DFT results

polar orthorhombic (Pca21) Hf0.5Zr0.5O2 with Co on 6.25% of the cation sites and compensating vacancies on 3.12% of the O sites, stress-free, one quasi-random Hf15Zr15Co2O62 cell
functional: DFT-LDA
remark: not checked against measurements
a-axis lattice constant: 5.172 angstrom
b-axis lattice parameter: 4.993 angstrom
c-axis length: 5.026 angstrom

InGaZnO₄ with an amorphous structure, O atom (bonded to 1 In, 1 Ga and 1 Zn; 3.55 Å from the defect) at interstitial H (charge -1; as H on metal; nearest metals In at 1.8 Å, In at 1.8 Å, Ga at 2.7 Å, Ga at 3.1 Å and In at 3.2 Å)
functional: r2SCAN meta-GGA
remark: not checked against measurements; a learned potential made the glass; usually not the lowest form at this charge; without the cell's charged background, about 0.2 eV higher per unit of positive charge; with the core hole its sign may differ
O 1s binding energy shift in the initial-state approximation, relative to the O mean in the pristine film: -0.45 eV
initial-state O 1s core-level shift (CLS) from the same atom's binding energy in the pristine structure: -0.15 eV

the gas-phase dissociation GeMe3(NH2)⁺ → GeMe2(NH2)⁺ + CH3
functional: ωB97M-V//ωB97X-D3(BJ)
remark: not checked against measurements
dissociation energy at 0 K: 0.82 eV

bare TiN(100) versus amorphous SiO2 with 4.1 OH per nm², initial uptake of tricarbonyl(trimethylenemethane)ruthenium after the inhibitor methanethiol (100 Pa; a full layer wherever it stays), precursor at 10 Pa
functional: transition-state theory on optB88-vdW//r2SCAN+rVV10 (no better than guessing on published processes)
remark: r2SCAN+rVV10 missed its lab check on sticking probabilities; first steps on ideal surfaces, not a film's selectivity; one patch of a glass that a learned potential made; the limits are for a further step that takes 1 s or no time; the reference surface relaxed to a lower form; the slab has a lower form; this approach missed its lab check on selectivity; uptake on TiN(100) is rough
lower limit of lg(r_TiN(100)/r_SiO₂) at 150 °C: -17.2
lower limit of lg(r_TiN(100)/r_SiO₂) at 250 °C: -14.2
lower limit of lg(r_TiN(100)/r_SiO₂) at 350 °C: -12.0
log10 of the TiN(100)/SiO₂ uptake rate ratio, upper limit, at 150 °C: -14.3
log10 of the TiN(100)/SiO₂ uptake rate ratio, upper limit, at 250 °C: -9.6
log10 of the TiN(100)/SiO₂ uptake rate ratio, upper limit, at 350 °C: -6.1

gas-phase protolysis MoO2Br2 + (CH3)3CNH2 → MoO2((CH3)3CNH)Br + HBr
functional: transition-state theory with Eckart tunneling on r2SCAN-D4//ωB97X-D3(BJ)
remark: the same calculation in ωB97M-V missed its lab check on rates
log₁₀[k_∞(100 °C)/(cm³ molec⁻¹ s⁻¹)]: -19.1
log₁₀[k_∞(200 °C)/(cm³ molec⁻¹ s⁻¹)]: -18.4
log₁₀[k_∞(300 °C)/(cm³ molec⁻¹ s⁻¹)]: -17.9
log₁₀[k_∞(400 °C)/(cm³ molec⁻¹ s⁻¹)]: -17.5

amorphous SiO₂ (OH/Si = 1/6, modeled as Si₃₆O₇₅H₆), one Ne atom, static, min.-energy site, 1 cell, d(center–nearest atom) = 3.27 Å in pristine glass, min. contact d(Ne···O) = 3.27 Å
functional: r2SCAN+rVV10
remark: the glass is a bond-switching model
Bader atomic charge Q(Ne): -0.01 e
maximum host-atom displacement: 0.02 angstrom
glass strain energy: 0.00 eV

gas-phase ion-pair formation e⁻ + guan → (CH3)2NC(N)NCH(CH3)2⁺ (rearranged) + iPr⁻ + e⁻, parent molecule: the neutral radical of the N,N'-diisopropyl-2-dimethylamidoguanidinato ligand
functional: B2GP-PLYP-D3(BJ)//ωB97X-D3(BJ)
remark: not checked against measurements
0 K thermochemical threshold energy: 8.27 eV

gas-phase dissociative electron attachment e⁻ + GeMe3(OSiH3) → GeMe2(OSiH3) + CH3⁻
functional: B2GP-PLYP-D3(BJ)//ωB97X-D3(BJ)
remark: not checked against measurements
0 K thermochemical threshold energy: 3.45 eV